{"compound": "amorphous InGaZnO4 of low density (4.75 g/cm³)", "system": "In atom (with a share of the trapped electrons; neighbours O at 2.14, 2.16 and 2.19 Å; nearest metal Zn at 2.57 Å; 2.28 Å from the defect) at an O vacancy (charge 0; the missing O was bonded to 1 In, 1 Ga and 2 Zn; nearest metals Zn at 2.1 Å, Ga at 2.2 Å, In at 2.3 Å, Zn at 2.4 Å and Zn at 3.0 Å)", "method": "LAK ΔSCF on r2SCAN geometries", "remark": "not checked against measurements; a learned potential made the glass", "In 3d core-level binding energy shift relative to the In average in the defect-free film [eV]": -0.57}
{"compound": "amorphous InZnO_x (In/Zn = 1/2)", "system": "In atom (with a share of the trapped electrons; neighbours O at 2.20, 2.21 and 2.23 Å; H at 2.44 Å; nearest metal In at 2.96 Å; 1.91 Å from the defect) at an O vacancy holding one H (charge -1; as H on metal; the missing O was bonded to 4 In; nearest metals In at 1.9 Å, In at 2.2 Å, In at 2.3 Å, In at 2.7 Å and Zn at 2.9 Å)", "method": "r2SCAN ΔSCF", "remark": "not checked against measurements; a learned potential made the glass; it may ionize in a larger cell; metals trap two of the electrons, and in HSE06 such forms are almost never as stable as charge +1; without the cell's charged background, about 0.2 eV higher per unit of positive charge", "In 3d core-level binding energy shift relative to the In average in the defect-free film [eV]": -0.37}
{"compound": "amorphous In-Ga-Zn oxide (In:Ga:Zn = 2:2:1)", "system": "In atom (with a share of the trapped electrons; neighbours O at 2.13, 2.21, 2.25, 2.37 and 2.45 Å; nearest metal Ga at 2.59 Å; 3.74 Å from the defect) at interstitial H (charge -1; as a hydroxyl; nearest metals Zn at 2.3 Å, Zn at 2.4 Å, Ga at 2.7 Å, Zn at 2.7 Å and Ga at 2.7 Å)", "method": "r2SCAN ΔSCF", "remark": "not checked against measurements; a learned potential made the glass; the structure isn't a minimum in HSE06; metals trap two of the electrons, and in HSE06 such forms are almost never as stable as charge +1; without the cell's charged background, about 0.2 eV higher per unit of positive charge", "In 3d core-level binding energy shift relative to the In average in the defect-free film [eV]": -0.42}
{"compound": "amorphous mixed oxide of indium, gallium and zinc in the atomic proportions 10:1:1", "system": "metal with a share of the trapped electrons at an O vacancy (charge 0)", "method": "r2SCAN ΔSCF", "remark": "not checked against measurements; a learned potential made the glass; most sites may ionize in a larger cell; some sites include a lasting rearrangement of the glass", "site-averaged In 3d CLS in 5-fold oxygen coordination (9 sites, site BE minus mean In BE in the defect-free film) [eV]": -0.29}
{"compound": "bixbyite indium oxide", "system": "Br_O, charge +1, atom: In with 5 O at 2.06 to 2.22 Å and 1 Br at 2.57 Å, 2.6 Å from the defect", "method": "r2SCAN ΔSCF", "remark": "such values missed their lab check, which had only other elements", "ΔE_B(In 3d) relative to the same site in the perfect lattice [eV]": 0.74, "In 3d core-level shift with respect to the site-averaged pristine bulk value [eV]": 0.70, "initial-state component of the indium 3d XPS chemical shift, referenced to the same crystallographic site in the defect-free host [eV]": 0.85, "final-state term of the In 3d CLS (referenced to the equivalent site in the defect-free bulk) [eV]": -0.11}
{"compound": "amorphous mixed oxide of indium, gallium and zinc in the atomic proportions 2:1:1", "system": "In atom (neighbours O at 2.07, 2.09, 2.12, 2.15, 2.33 and 2.39 Å; nearest metal In at 3.33 Å; 2.85 Å from the defect) at interstitial H (charge +1; as a hydroxyl; nearest metals In at 2.6 Å, In at 2.8 Å, In at 2.8 Å, In at 3.0 Å and Ga at 3.1 Å)", "method": "LAK ΔSCF on r2SCAN geometries", "remark": "not checked against measurements; a learned potential made the glass; without the cell's charged background, about 0.2 eV higher per unit of positive charge", "In 3d core-level binding energy shift relative to the In average in the defect-free film [eV]": -0.09}
{"compound": "amorphous InZnO_x (In/Zn = 2/1)", "system": "In atom (with a share of the trapped electrons; neighbours O at 2.09, 2.20 and 2.33 Å; nearest metal In at 3.11 Å; 2.05 Å from the defect) at an O vacancy holding one H (charge -1; as H on metal; the missing O was bonded to 3 In; nearest metals In at 2.0 Å, In at 2.0 Å, In at 2.2 Å, In at 3.3 Å and In at 3.8 Å)", "method": "HSE06 ΔSCF on r2SCAN geometries", "remark": "not checked against measurements; a learned potential made the glass; the structure isn't a minimum in HSE06; it may ionize in a larger cell; metals trap two of the electrons, and in HSE06 such forms are almost never as stable as charge +1; includes a lasting rearrangement of the glass; without the cell's charged background, about 0.2 eV higher per unit of positive charge", "In 3d core-level binding energy shift relative to the In average in the defect-free film [eV]": -0.40}
{"compound": "amorphous InGaO_x (In/Ga = 2/1)", "system": "In atom (with a share of the trapped electrons; neighbours O at 2.09, 2.14, 2.17 and 2.37 Å; nearest metal Ga at 2.91 Å; 1.74 Å from the defect) at an O vacancy (charge 0; the missing O was bonded to 1 In and 2 Ga; nearest metals In at 1.7 Å, Ga at 1.8 Å, Ga at 2.5 Å, Ga at 3.3 Å and In at 3.4 Å)", "method": "r2SCAN ΔSCF", "remark": "not checked against measurements; a learned potential made the glass; includes a lasting rearrangement of the glass", "In 3d core-level binding energy shift relative to the In average in the defect-free film [eV]": -0.21}
{"compound": "amorphous In-Ga-Zn oxide (In:Ga:Zn = 5:1:3)", "system": "In atom (with a share of the trapped electrons; neighbours O at 2.14, 2.18 and 2.20 Å; nearest metal In at 2.84 Å; 4.04 Å from the defect) at interstitial H (charge -1; as a hydroxyl; nearest metals Zn at 2.5 Å, Zn at 2.6 Å, Zn at 2.6 Å, In at 2.9 Å and In at 2.9 Å)", "method": "r2SCAN ΔSCF", "remark": "not checked against measurements; a learned potential made the glass; metals trap two of the electrons, and in HSE06 such forms are almost never as stable as charge +1; includes a lasting rearrangement of the glass; without the cell's charged background, about 0.2 eV higher per unit of positive charge", "In 3d core-level binding energy shift relative to the In average in the defect-free film [eV]": 0.02}
{"compound": "amorphous In-Ga oxide (In:Ga = 1:1)", "system": "In atom (with a share of the trapped electrons; neighbours O at 2.12, 2.32, 2.37, 2.42 and 2.51 Å; nearest metal In at 2.93 Å; 1.87 Å from the defect) at an O vacancy holding one H (charge -1; as H on metal; the missing O was bonded to 3 In; nearest metals In at 1.7 Å, In at 1.9 Å, In at 2.4 Å, Ga at 3.4 Å and In at 3.4 Å)", "method": "LAK ΔSCF on r2SCAN geometries", "remark": "not checked against measurements; a learned potential made the glass; metals trap two of the electrons, and in HSE06 such forms are almost never as stable as charge +1; without the cell's charged background, about 0.2 eV higher per unit of positive charge", "In 3d core-level binding energy shift relative to the In average in the defect-free film [eV]": -0.18}
{"compound": "amorphous mixed oxide of indium, gallium and zinc in the atomic proportions 4:1:1", "system": "In atom (neighbours O at 2.03, 2.06, 2.06 and 2.11 Å; nearest metal Zn at 3.15 Å; 2.37 Å from the defect) at an O vacancy (charge +2; the missing O was bonded to 3 In and 1 Ga; nearest metals In at 2.2 Å, In at 2.4 Å, Ga at 2.6 Å, In at 2.8 Å and In at 3.8 Å)", "method": "LAK ΔSCF on r2SCAN geometries", "remark": "not checked against measurements; a learned potential made the glass; without the cell's charged background, about 0.2 eV higher per unit of positive charge", "In 3d core-level binding energy shift relative to the In average in the defect-free film [eV]": 0.80}
{"compound": "amorphous InZnO_x (In/Zn = 1/1)", "system": "In atom (neighbours O at 2.11, 2.15, 2.26 and 2.28 Å; H at 1.76 Å; nearest metal Zn at 3.00 Å; 1.76 Å from the defect) at an O vacancy holding one H (charge +1; as H on metal; the missing O was bonded to 3 In and 1 Zn; nearest metals In at 2.0 Å, In at 2.3 Å, In at 2.5 Å, Zn at 2.6 Å and Zn at 2.6 Å)", "method": "HSE06 ΔSCF on r2SCAN geometries", "remark": "not checked against measurements; a learned potential made the glass; without the cell's charged background, about 0.2 eV higher per unit of positive charge", "In 3d core-level binding energy shift relative to the In average in the defect-free film [eV]": -0.01}
{"compound": "amorphous mixed oxide of indium, gallium and zinc in the atomic proportions 3:1:1", "system": "metal with a share of the trapped electrons at an O vacancy (charge 0)", "method": "LAK ΔSCF on r2SCAN geometries", "remark": "not checked against measurements; a learned potential made the glass; some sites may ionize in a larger cell; some sites include a lasting rearrangement of the glass", "average In 3d binding energy shift for 20 sites occupied by In, with respect to the In average in the defect-free film [eV]": -0.29, "ΔE_B(In 3d) relative to the In average in the defect-free film (minimum of 20 In sites) [eV]": -0.82, "shift in In 3d core-electron binding energy (ΔCEBE) from the In average of the film without defects, maximum of 20 indium sites [eV]": 0.07, "1σ width of the In 3d core-level shift (CLS) distribution for the 20 sites where that species is In [eV]": 0.25, "site-averaged In 3d CLS in 4-fold oxygen coordination (15 sites, site BE minus mean In BE in the defect-free film) [eV]": -0.28, "site-averaged In 3d CLS in 5-fold oxygen coordination (3 sites, site BE minus mean In BE in the defect-free film) [eV]": -0.51}
{"compound": "all-amorphous SiO2-on-InGaZnO4 stack", "system": "In atom (bonded to 5 O at 1.98 to 2.43 Å; 3.3 Å from the defect's centre; 0.7 Å into the amorphous SiO2 from the interface) at an O vacancy (charge 0; 1.3 Å into the amorphous InGaZnO4 from the interface) in a stack", "method": "PBEsol ΔSCF on HSE06 geometries", "remark": "atoms' shifts narrowly missed their lab check; one small model of the interface; includes a wider rearrangement of the stack; includes this model's interface dipole", "In 3d CLS vs. mean BE inside defect-free a-InGaZnO4 [eV]": 0.51, "In 3d ΔBE (initial-state part, ref. mean BE inside a-InGaZnO4 without the defect) [eV]": 0.27, "final-state term in ΔE_B(In 3d), taking the interior mean of the defect-free amorphous InGaZnO4 as zero [eV]": 0.24}
{"compound": "amorphous mixed oxide of indium, gallium and zinc in the atomic proportions 1:3:2", "system": "In atom (neighbours O at 2.05, 2.06, 2.08 and 2.11 Å; nearest metal Zn at 3.10 Å; 3.49 Å from the defect) at interstitial H (charge +1; as a hydroxyl; nearest metals Zn at 2.5 Å, In at 2.7 Å, Zn at 2.8 Å, Ga at 3.0 Å and Zn at 3.0 Å)", "method": "HSE06 ΔSCF on r2SCAN geometries", "remark": "not checked against measurements; a learned potential made the glass; without the cell's charged background, about 0.2 eV higher per unit of positive charge", "In 3d core-level binding energy shift relative to the In average in the defect-free film [eV]": 0.04}